| crystal | symmetry | case | observed | functional | remark | result |
|---|---|---|---|---|---|---|
| tetragonal strontium tungstate | I4_1/amd | - | - | MS0 | - | volume 17 Å³/atom |
| tetragonal Ga2SiS | I-42d | (110)-oriented surface, film thickness 9.8 Å | - | BEEF-vdW | - | electron affinity 4.4 eV |
| hexagonal In3AgAu2Ca3 | P-62m | (10-10)-oriented surface, film thickness 6.8 Å | - | WC | - | work function 2.5 eV |
| cubic magnesium orthosilicate | Fd-3m | Co replacing Si, 1 out of 8 | undoped Mg2SiO4 (forsterite, Pnma): band gap = 8.8 eV (298 K, approximate value) | HSE06 | - | theoretical widest gap near the Fermi level 3.139 eV; theoretical gap between filled and empty levels 2.907 eV; net spin moment of the cell 5 μB; largest spin moment on one atom 3.252 μB |
| orthorhombic GaNiV4 | Cmmm | (010)-oriented surface, film thickness 18.6 Å | - | PBEsol | - | density of states within about 0.2 eV of the Fermi level 1.008 states/eV per atom |
| karrooite (MgTi2O5) | Cmcm | Ga substituting for Mg, 25% Ga | - | SOGGA11 | doubtful | net spin moment of the cell 0.311 μB; largest spin moment on one atom 0.046 μB |
| InCrO3 | R-3 | - | - | HISS | - | mean electron mass 0.39 m_e |
| Sc6Se5 | C2/m | - | - | PET-OMat-S (machine-learned potential) | - | volume 22 Å³/atom |